B4NP2Sb (P3m1) | mBEEF | volume: 12 Å³ per atom
Ni$_4$Ag$_5$ (I4/mmm) | r²SCAN | volume: 14 Å³ per atom
Ta$_2$CrFe (Fm$\bar{3}$m) | r²SCAN | density of states within about 0.4 eV of the Fermi level: 0.445 states/eV per atom
ordered Cs$_{0.5}$Li$_{0.5}$Te$_{0.5}$Se$_{0.5}$ (P3m1) | MS1 | mean electron effective mass: 0.42 electron masses
SnZnS$_2$ (P6$_3$mc), at the lattice parameters of SnZnSe$_2$ | r2SCAN+rVV10 | hole mass (harmonic mean over directions): 0.715 m_e
Ag$_2$CdCl$_4$ (C2/m) | MACE-MPA-0 (machine-learned potential) | bulk modulus: 16 GPa
Sr$_3$AsClBr$_2$ (P4/mmm) | HSE06 | theoretical smallest direct gap: 2.319 eV | hole mass (harmonic mean over directions): 0.407 m_e
CrCo$_2$Ge Heusler alloy, (110) biaxial strain, ε = -3% | MVS | density of states within about 0.2 eV of the Fermi level: 0.583 states/eV per atom | mean Fermi velocity: 1.870 10⁵ m/s | spin polarisation near the Fermi level: 82.08 % | largest spin moment on one atom: 2.315 μB
MgCd3Se2Te2 (Cmm2) | mBJ (remark: doubtful) | extinction coefficient at 589 nm: 0.056
Ru$_3$Ni (Pmm2), (001)-plane biaxial strain: +1.5%, cell clamped out of plane | CHGNet 0.3.0 (machine-learned potential) | energy relative to the unstrained cell: 9.992 meV/atom | mean in-plane stress, positive in tension: 7.988 GPa
Pb$_2$TiO$_4$ (I4/mmm) | HLE16 | theoretical smallest direct gap: 1.511 eV
Pb$_2$SnZnTe$_4$ (Pm) | PET-OMat-S (machine-learned potential) | formation energy: -0.3 eV per atom
ordered Ge$_{0.75}$Sn$_{0.25}$Se$_{0.5}$Te$_{0.5}$ (P4mm) | PET-OMat-S (machine-learned potential) | formation energy: -0.2 eV per atom
ordered Sr$_2$Mg$_{0.5}$Zn$_{0.5}$Sb$_2$ (Cm) | PET-OMAD-S (machine-learned potential) | volume: 32 Å³ per atom
ordered Cs$_{0.5}$Na$_{0.5}$TaO$_3$ (Amm2) | PBEsol | lowest optical phonon at the zone centre (negative if imaginary): 48.49 cm⁻¹ | mean electronic relative permittivity: 5.471 | long-wavelength refractive index (mean over directions): 2.339
Ca4Bi4O8IBr3 (Cm), -0.5% biaxial strain in the (010) plane | r²SCAN | volume: 20 Å³ per atom
Sc$_6$CuTeSe (P$\bar{6}$) | PBEsol | theoretical band gap: 0.0 eV
Ba$_2$Bi$_2$O$_5$ (P2$_1$/c), +0.75% axial strain in the [010] direction | PBEsol | mean electron effective mass: 0.59 electron masses
BaSeP$_2$O$_8$ (C2/m), (001) biaxial strain, ε = -4.5% | HSE06 | volume: 13 Å³ per atom
wurtzite CdTe (P63mc), -1.6% biaxial strain in the (10-10) plane | r²SCAN | hole mass (harmonic mean over directions): 0.259 m_e | energy relative to the unstrained cell: 3.761 meV/atom | mean in-plane stress, positive in tension: -0.984 GPa [measured: unstrained CdTe (zincblende, F-43m): hole mass = 0.66 m_e]
YMn3Ga9 (C2/m), +1.5% uniaxial strain along [001] | PBEsol | volume: 15 Å³ per atom
ordered Nb$_{0.25}$Ta$_{0.75}$B (Pmm2) | MACE-MPA-0 (machine-learned potential) | formation energy: -0.8 eV per atom
KBe$_4$As$_3$ (P4/mmm) | CHGNet 0.3.0 (machine-learned potential) | bulk modulus: 36 GPa
Ni$_9$ZnBi$_2$ (P4/mmm) | vdW-DF2 | volume: 14 Å³ per atom
La$_2$YAg (I4/mmm) | PBEsol | volume: 29 Å³ per atom
GaBN2 (P-4m2), -1% uniaxial strain along [110] | B1WC | theoretical smallest direct gap: 4.822 eV
YTiNi (Pnma), at the lattice parameters of ScTiNi | SevenNet-l3i5 (machine-learned potential) (remark: doubtful: it relaxed to a cell whose proportions differ from the given one's by over 8%) | shear modulus (Hill average): 26.69 GPa | Young's modulus (Hill average): 74.95 GPa | Poisson's ratio (Hill average): 0.404 | longitudinal speed of sound in a polycrystal: 5.133 km/s | transverse speed of sound in a polycrystal: 2.057 km/s | elastic Debye temperature: 269.0 K
ordered Ge$_{0.25}$Sn$_{0.75}$Te$_{0.25}$Se$_{0.75}$ (Imma), ordered Imma structure with 50% unlike-atom pairs | r²SCAN | volume: 27 Å³ per atom
Sr$_2$SnCl$_8$ (C2/m) | revTPSS | theoretical band gap: 2.2 eV
Sn$_2$Te$_3$ (P1) | PBEsol | volume: 31 Å³ per atom
Ca3ZnO (Pm-3m), -2% biaxial strain in the (110) plane | HISS | density of states within about 0.2 eV of the Fermi level: 0.409 states/eV per atom | energy relative to the unstrained cell: 5.348 meV/atom | mean in-plane stress, positive in tension: -2.105 GPa
Ti$_5$Ga (Cmmm) | HISS | theoretical band gap: 0.0 eV